| Crystal | Symmetry | Case | Functional | Electron effective mass [m_e] |
|---|---|---|---|---|
| InGaO3 | R32, rhombohedral | +0.5% biaxial strain parallel to (0001) | PBEsol | 0.17 |